When Be on Ga's site next to Fe on Ga's site in wurtzite GaN (space group P63mc) (charge 0, spin 3, about C1 symmetry, nucleus: Ga with 4 N at 1.93 to 1.95 Å, 4.5 Å from the atom with the most spin) is calculated with r2SCAN on HSE06 geometries (remark: a state with opposed spins is lower; not HSE06's ground state; the isotropic part lacks core polarization; in a test radical the isotropic part was over 25% off the all-electron value), the gallium-69 contact hyperfine constant is -16.3 MHz and the ⁶⁹Ga anisotropic hyperfine parameter b (A∥ = a + 2b) is 0.25 MHz.